Computed values

| Crystal | Case | Theory | Remark | Result |
|---|---|---|---|---|
| α-cristobalite SiO2(101) with 4.9 single silanols per nm² | surface O atom (bonded to Si, and to Ta of the adsorbate; 0.1 Å above the adsorbate-free surface's top heavy atom) beside the adsorbed product of the step O-H* + Ta(NMe2)5 → O-Ta(NMe2)4* + HNMe2, coverage 0.61 per nm² | r2SCAN on r2SCAN+rVV10 geometries | the product may have lower forms | initial-state Bader charge of O (no core hole) -1.48 e; Bader atomic charge q(O) in the core-hole final state, hole charge counted -0.85 e |
| OH-terminated amorphous Al2O3 (7.2 OH nm⁻²) | surface O atom (bonded to Cl of the adsorbate; accepting an H bond from O; 0.3 Å below the adsorbate-free surface's top heavy atom) beside reacted ClF3 (split into ClFO (with O from the slab, with no bond to the surface) and 2 × F (on Al)), coverage 0.90 per nm² | r2SCAN on r2SCAN+rVV10 geometries | one small patch, and a learned potential made the glass; the surface is metastable, as it has a lower form; other products may be lower; less sure, as electrons probably drifted into a level that the hole pulls down | Bader atomic charge q(O) in the core-hole final state, hole charge counted -0.50 e |
| surface-fluorinated (-111)-oriented monoclinic HfO2 (fluorine areal density 18.3 nm⁻²) | surface O atom (bonded to 3 Hf; 3.2 Å below the adsorbate-free surface's top heavy atom; one of 2 alike) beside intact adsorbed SiMe3(NMe2), coverage 0.76 per nm² | r2SCAN on r2SCAN+rVV10 geometries | the surface is metastable, as it has a lower form; a bond of the surface opens | initial-state Bader charge of O (no core hole) -1.25 e; Bader atomic charge q(O) in the core-hole final state, hole charge counted -0.76 e; initial-state ΔBE(O 1s) range across like atoms (max − min) 0.14 eV |